Compound & Symmetry & System & Method & Remark & Result \\
\hline
Cu3Ag & Pmmn, No. 59 & - & DFT-r2SCAN & - & average DOS within approximately ±0.2 eV of the Fermi level 0.315 states/eV per atom \\
PdSBr & C2/m, No. 12 & -1.5% biaxial strain in the (001) plane & HSE12 & - & calculated E_g^dir 2.131 eV \\
WSTe & Aem2, No. 39 & on the lattice of HfSTe & BEEF-vdW & - & average DOS within approximately ±0.2 eV of the Fermi level 0.528 states/eV per atom \\
FeZn5Cd & Ama2, No. 40 & - & DFT-r2SCAN & - & magnetic moment 0.3 Bohr magnetons per atom \\
Li2ThBi2 & P-3m1 & - & r²SCAN+SOC & - & electron band mass 0.41 m0 \\
Hf2Nb2Si3 & C2/m, No. 12 & - & DFT-r2SCAN & - & V/N 18 Å³ per atom \\
CdZrN2 & P3m1 & - & vdW-DF3-opt1 & - & V/N 14 Å³ per atom \\
MnSe & P63/mmc & spins up-up-down-down & mBEEF & doubtful: it relaxed to a cell whose proportions differ from the given one's by over 8% & magnetic moment 0.0 Bohr magnetons per atom \\
CoFe8Pt3 & P2/m & - & DFT-PBEsol & - & average DOS within approximately ±0.4 eV of the Fermi level 1.162 states/eV per atom; spin polarization near the Fermi level -24.67 %; G_Hill 72.78 GPa; Young's modulus E in the Hill approximation 193.8 GPa; largest local magnetic moment (spin contribution) 2.660 μB; Poisson's ratio ν_H in the Hill approximation 0.332 \\
SbNSe & P21/c & +1% biaxial strain in the (001) plane & rev-vdW-DF2 & - & calculated E_g^dir 1.166 eV \\
Hg3Zn2S5 & I-4m2, No. 119 & +0.5% uniaxial strain along [001] & DFT-PBEsol & - & V/N 23 Å³ per atom \\
ZnMoN2 & P6_3/mmc, No. 194 & - & DFT-HSE06 & - & calculated band gap E_g 1.0 eV \\